rhombohedral BGaP2 (R3m)
functional: GGA-PBEsol
transverse elastic wave velocity in the polycrystal: 4.605 km s⁻¹
Debye temperature ΘD from the average sound velocity: 606.2 K